Q: What does r2SCAN give for FeGaAl in I4mm?
A: The ωp is 0.97 eV, the RMS Fermi velocity is 4.01 ×10⁵ m/s, the ρ0 × λ is 232 ×10⁻¹⁶ Ω m², the plasma frequency along the direction where it is lowest is 0.81 eV, the largest principal plasma frequency is 1.04 eV and the ρλ along the most favorable axis is 217 ×10⁻¹⁶ Ω m².

Task: estimate the r2SCAN result for Y2RhPt in Amm2, No. 38.
Answer: second-order elastic constant C44 31.6 GPa, second-order elastic constant C55 50.0 GPa and second-order elastic constant C66 45.7 GPa

Task: estimate the r²SCAN+U result for SrCrCmZrO6 in R3m.
Answer: average volume per atom 12.9 Å3/atom

Q: What does r²SCAN+U give for K6CuSi2O8 in P-1, No. 2?
A: The E_form is -2.26 eV atom⁻¹.

Q: What does r²SCAN+rVV10 give for Cs2SrBr3Cl in Immm, No. 71?
A: The electron effective mass m* is 0.40 m₀.

Task: estimate the r²SCAN+rVV10 result for LaY2Sb3 in Immm, No. 71.
Answer: lanthanum electric field gradient (Vzz) -2.47 ×10²¹ V/m², quadrupole asymmetry parameter for lanthanum 0.28, absolute value of eQV_zz/h at the lanthanum nucleus 12.3 MHz, highest zero-field quadrupole resonance frequency of the La nuclei 2.62 MHz, yttrium electric field gradient (Vzz) 1.22 ×10²¹ V/m² and quadrupole asymmetry parameter for yttrium 0.10

Task: estimate the r2SCAN result for Zr4In in Imma.
Answer: resistivity–mean free path product along the worst axis 29.3 ×10⁻¹⁶ Ω m²

Q: What does r2SCAN give for Ir3Te2Se4 in C2/m, No. 12?
A: The iridium 5d density of states at the Fermi energy per eV per iridium atom is 0.27, the tellurium 5s density of states at the Fermi energy per eV per tellurium atom is 0.022, the tellurium 5p density of states at the Fermi energy per eV per tellurium atom is 0.10 and the selenium 4p density of states at the Fermi energy per eV per selenium atom is 0.25.

Q: What does r2SCAN give for ScAgGa2 in Cmcm, No. 63?
A: The scandium 3d density of states at the Fermi energy per eV per scandium atom is 0.80, the silver 4d density of states at the Fermi energy per eV per silver atom is 0.085, the gallium 4s density of states at the Fermi energy per eV per gallium atom is 0.053 and the gallium 4p density of states at the Fermi energy per eV per gallium atom is 0.24.

Task: estimate the r2SCAN result for CaRh2Sn2 in I4/mmm, No. 139.
Answer: ε″ (interband, 3 eV) 12 and ε″ (interband, 5 eV) 5.8

Task: estimate the r²SCAN+U result for MgCdMnCl6 in P4_2nm, No. 102.
Answer: energy above the convex hull 26 meV per atom and calculated density 3.19 g/cm3

Task: estimate the r2SCAN result for SrTh(PO4)2 in C2, No. 5.
Answer: absolute value of eQV_zz/h at the thorium nucleus 3511 MHz, highest zero-field quadrupole resonance frequency of the Th nuclei 1052 MHz, phosphorus electric field gradient (Vzz) -2.88 ×10²¹ V/m² and quadrupole asymmetry parameter for phosphorus 0.89

Q: What does r2SCAN give for AgMnSe2 in P-3m1?
A: The unscreened Drude plasma frequency ħω_p is 2.86 eV, the lowest unscreened intraband plasma energy over electric-field directions is 2.47 eV, the lowest plasmon frequency is 17.25 eV, the percentage of solar radiation absorbed by an opaque slab is 58 %, the VLT (10 nm film) is 60 % and the spectral width of the indefinite-permittivity range is 0.00 eV.

Q: What does HSE06 give for Li4ScNp3S8 in R-3m, No. 166?
A: The calculated band gap is 0.71 eV.

Q: What does HSE06 give for BaF2 in P-62m, No. 189?
A: The calculated minimum direct energy gap is 8.41 eV and the calculated E_gap with SO coupling is 8.37 eV.
Experiment gives BaF2 (fluorite, Fm-3m) a smallest direct gap of 11.0 eV (single crystal, Γ15-Γ1 interband transition, above exciton peak, reflection spectra). Experiment gives BaF2 (phase not stated) a band gap of 10.75 eV (4.2 K, direct, from n = 1, 2 exciton series extrapolation, exciton series in ε2).

Task: estimate the r2SCAN result for LiMnNiGe in F-43m, No. 216.
Answer: reflectance trough wavelength 450 nm and reflectivity at the dip wavelength 41 %